Simulation summary

[PBEsol on r²SCAN+rVV10 geometries] (111)-oriented polar orthorhombic HfO2 (space group Pca2_1) between short-circuited (0001)-oriented ruthenium electrodes, 6 cation planes thick, hcp Ru strained to fit the film, abrupt single-domain model, polarization counted from cubic fluorite, with 1/2 O added and 1/2 H added for each outermost cation at its top interface, polarized away from the top interface (remark: not checked against measurements; includes any change in the interface's reconstruction): energy of OH addition to the stoichiometric interface with respect to O2 and H2 at 0 K, uncorrected = -2.74 eV per OH added
[ωB97M-V//r²SCAN+rVV10] hydroxylated (101) surface of α-cristobalite SiO2, 4.9 OH nm⁻², all single silanols, reaction O-Fe(C5H5)* + H2 → O-FeH* + CpH (co-reactant's ligand exchange; following O-H* + FeCp2 → O-Fe(C5H5)* + CpH; the grafted Fe is bonded to one O and one OH of the surface), 1.63 nm² cell (remark: not checked against measurements): precursor-state adsorption energy before reaction (negative = bound) = -0.05 eV, E(separated products) − E(separated reactants) = 1.14 eV, energy of the adsorbed products relative to the separated reactants, before desorption = 0.50 eV, desorption energy of the gaseous product = 0.64 eV
[r²SCAN+rVV10//rev-vdW-DF2] decomposition of adsorbed AlH(CH3)2 to adsorbed AlH(CH3) and CH3 over Al/Rh-terminated RhAl(110) with 15.8 preadsorbed rhodium atoms per square nanometer, 1.01 nm² cell (remark: the same calculation in rev-vdW-DF2 missed its lab check on clean surfaces' barriers; the barrier may be far too high, as the top wasn't joined to the reactant; no saddle, as the path falls straight to the products): E_max(proposed path) − E(gas-phase reactant) = -3.30 eV
[r²SCAN+rVV10] m-phase HfO2 (P21/c) containing aluminum at 6.25% and tungsten at 3.12% of all cations, stress-free, one quasi-random Hf29Al2WO64 cell: Born effective charge Z* of Al (average) = 3.46 e, Born effective charge Z* of Hf (average) = 5.13 e, Born effective charge Z* of W (average) = 6.53 e, Born effective charge Z* of O (average) = -2.54 e